wurtzite AlN (space group P63mc), As on N's site, charge +2, spin 1, about Cs symmetry, nucleus: Al with 3 N at 1.83 to 1.85 Å and 1 As at 2.37 Å, 2.37 Å from the atom with the most spin, mean of 2 alike by HSE06 hybrid DFT (remark: the isotropic part lacks core polarization) → principal ²⁷Al hyperfine coupling of smallest magnitude 1.25 MHz, intermediate-magnitude principal component of A(²⁷Al) -14.2 MHz, ²⁷Al principal hyperfine constant Aii (largest in magnitude) -14.5 MHz